{"formula": "Ca2MnSb2", "sg": "P42/mcm", "xc": "DFT (r2SCAN)", "largest atomic moment [μB]": 4.00, "magnetisation [T]": 0.00, "lead of parallel spins over the best other order [meV per magnetic atom]": -221}
{"formula": "FeTeI", "sg": "I2_12_12_1", "xc": "r2SCAN+rVV10", "largest atomic moment [μB]": 3.40, "magnetisation [T]": 0.00, "lead of parallel spins over the best other order [meV per magnetic atom]": -370.8}
{"formula": "magnesium chromium vanadium sulfide (MgCr2VS6)", "sg": "R-3", "xc": "r2SCAN+rVV10", "largest atomic moment [μB]": 2.69, "magnetisation [T]": 0.46, "size of the spin polarisation at Fermi level [%]": 99, "lead of parallel spins over the best other order [meV per magnetic atom]": 30}
{"formula": "BaFeGe2O6", "sg": "I4/mmm", "xc": "DFT (r2SCAN)", "largest atomic moment [μB]": 3.40, "magnetisation [T]": 0.00, "lead of parallel spins over the best other order [meV per magnetic atom]": -24}
{"formula": "TaFe4Al8", "sg": "I4/mmm", "xc": "DFT (r2SCAN)", "largest atomic moment [μB]": 1.89, "magnetisation [T]": 0.44, "size of the spin polarisation at Fermi level [%]": 5, "lead of parallel spins over the best other order [meV per magnetic atom]": 21}
{"formula": "CoGe(BO3)2", "sg": "R-3", "xc": "PBE+U", "remark": "the magnetic order is undecided", "largest atomic moment [μB]": 2.63, "magnetisation [T]": 0.00, "lead of parallel spins over the best other order [meV per magnetic atom]": 0.0}
{"formula": "europium bismuth oxide (EuBiO4)", "sg": "P2/c", "xc": "r2SCAN+rVV10", "largest atomic moment [μB]": 5.94, "magnetisation [T]": 0.00, "lead of parallel spins over the best other order [meV per magnetic atom]": -2}
{"formula": "VP2O7", "sg": "P21", "xc": "r2SCAN+rVV10", "remark": "the magnetic order is undecided", "largest atomic moment [μB]": 0.81, "magnetisation [T]": 0.09, "lead of parallel spins over the best other order [meV per magnetic atom]": 0.0}
{"formula": "chromium thorium sulfide (CrThS3)", "sg": "Pnma", "xc": "DFT (r2SCAN)", "largest atomic moment [μB]": 3.26, "magnetisation [T]": 0.00, "lead of parallel spins over the best other order [meV per magnetic atom]": -10}
{"formula": "Co2O(PO4)", "sg": "P-1", "xc": "r2SCAN+U", "largest atomic moment [μB]": 2.94, "magnetisation [T]": 0.14, "lead of parallel spins over the best other order [meV per magnetic atom]": -36}
{"formula": "lithium manganese fluoride (Li2Mn3F12)", "sg": "Cmm2", "xc": "r2SCAN+U", "remark": "the magnetic order is undecided", "largest atomic moment [μB]": 4.09, "magnetisation [T]": 0.66, "lead of parallel spins over the best other order [meV per magnetic atom]": 0.0}
{"formula": "potassium lithium tungsten oxide (KLi6WO6)", "sg": "R-3m", "xc": "DFT (r2SCAN)", "remark": "the magnetic order is undecided", "largest atomic moment [μB]": 0.45, "magnetisation [T]": 0.08, "lead of parallel spins over the best other order [meV per magnetic atom]": 0.0}
{"formula": "calcium iron molybdenum oxide (CaFeMo2O8)", "sg": "P2/c", "xc": "r2SCAN+U", "remark": "the magnetic order is undecided", "largest atomic moment [μB]": 3.41, "magnetisation [T]": 0.33}
{"formula": "bismuth nickel rhenium oxide (BiNiReO6)", "sg": "P2_1", "xc": "r2SCAN+U", "largest atomic moment [μB]": 1.67, "magnetisation [T]": 0.00, "lead of parallel spins over the best other order [meV per magnetic atom]": -9}
{"formula": "magnesium cobalt manganese oxide (Mg2CoMnO4)", "sg": "Cmmm", "xc": "r2SCAN+U", "largest atomic moment [μB]": 4.17, "magnetisation [T]": 0.00, "lead of parallel spins over the best other order [meV per magnetic atom]": -83}
{"formula": "Li-Sc-Co-Ga compound LiScCo2Ga2", "sg": "Cmc2_1", "xc": "DFT-PBEsol", "remark": "the magnetic order is undecided", "largest atomic moment [μB]": 0.75, "magnetisation [T]": 0.19, "size of the spin polarisation at Fermi level [%]": 55, "lead of parallel spins over the best other order [meV per magnetic atom]": 2}